Within DFT (r2SCAN), LuScCu2O2SeS in Imm2 is found to have a volume of 14.8 Å³ per atom.

Within DFT (PBEsol), a (010) slab of Sr3Cd2P4 in C2/m (8.6 Å film) is found to have an electron affinity of 3.01 eV.

Zr2TaSnSe8 in Pm was studied in r²SCAN+D3(BJ), where its volume equals 25.1 Å³ per atom.

A (110) slab of Ti4CoZn3 in P4/mmm (4.3 Å film) was studied in HSEsol, where its density of states within about 0.2 eV of the Fermi level equals 0.367 states/eV per atom, its spin polarisation near the Fermi level equals 22.13 % and its largest spin moment on one atom equals 1.612 μB.

Within HSE12+SOC, neutral V(Ge) (site 1 of 2) in La8Ge5Bi in I-4 (28-atom cell) is found to have a density of states within about 0.4 eV of the Fermi level of 0.619 states/eV per atom.

HfGe in Fm-3m was studied in LAK, where its density of states within about 0.4 eV of the Fermi level equals 0.218 states/eV per atom.

A (110) slab of cubic mercuric fluoride (3.9 Å film) was studied in BEEF-vdW, where its electron affinity equals 6.24 eV.

Pb(Ir) in IrCuAl2 in Cmme (1 in 8) was studied in PET-OMat-S (machine-learned potential), where its substitution energy equals 5.80 eV.